1. hexagonal Sn$_3$Si$_3$P$_8$ in P$\bar{6}$, 0.5 GPa: PBE+D3(BJ) theoretical E$_{gap}$ 0.00 eV
2. SbGa2As3 in P3m1: rSCAN theoretical E$_{gap}$ 0.00 eV
3. FeTaP2Br2 in P-6m2: PBE+D3(BJ) volume per atom 18.1 Å3/atom
4. hexagonal Co$_4$GeSn in P$\bar{6}$m2: PBE DOS within ~0.2 eV of E$_F$ 1.431 states/eV per atom, spin polarization near E$_F$ -52.91 %, maximum atom-resolved spin moment 0.935 μ_B
5. calcite-type ScBO3 in R-3c: r2SCAN lowest optical phonon frequency at Γ (imaginary shown as negative) 187.6 cm-1
6. trigonal ZnCdSe$_2$ in P3m1, biaxially strained by +1% in the (0001) plane, cell otherwise fixed: WC lowest optical phonon frequency at Γ (imaginary shown as negative) 41.14 cm-1
7. SiGe5N8 in Pm: PBE volume per atom 12.3 Å3/atom
8. monoclinic SnSiGe$_2$ in Cm, Cm atomic arrangement with 61% mixed pairs: PBE volume per atom 25.6 Å3/atom